Calculated properties

Tm₄Ir₇Ge₆ (Im3̄m) by r²SCAN => 450 nm reflectance 51 %, 550 nm reflectance 49 %, 633 nm reflectance 47 %, 650 nm reflectance 46 %
Zr₈Cu₃Ag (P4/mmm) by r²SCAN => N(E_F) 0.55 per eV per atom
KTlGeO₄ (P2₁/m) by r²SCAN => energy above hull (E_hull) 66 meV/atom, crystal binding energy relative to isolated atoms 4.05 eV per atom, calculated density 5.53 g/cm3, energy of formation including the spin-orbit interaction -1.440 eV per atom
BaLuCuTe2Se (Cmcm) by HSE => calculated minimum direct energy gap 1.75 eV, calculated band gap in the presence of spin-orbit coupling 1.05 eV, calculated minimum vertical band gap in the presence of SOC 1.56 eV
Cs2ZrW3O12 (C2) by r²SCAN => Pugh ratio (K/G) 1.78, longitudinal sound velocity 5.05 km/s, shear wave velocity 2.86 km/s, average acoustic velocity 3.19 km/s, Debye temperature θ_D 376 K, glass limit of κ_lat 0.94 W/(m K)
Rb₃P₁₁ (Pbcn) by r²SCAN+rVV10 => hole effective mass along the c axis 7.3 m₀, hole effective mass along [100] 12 m₀, m_h* (∥ b) 14 m₀
La2Ni4InSn3 (P-4m2) by r²SCAN => occupation n_5p per Sn atom 2.9, normalized first moment of the occupied Sn 5p projected density of states about E_F -2.77 eV
Pu₂Br₄Cl (R3̄m) by HSE => calculated energy band gap 0.00 eV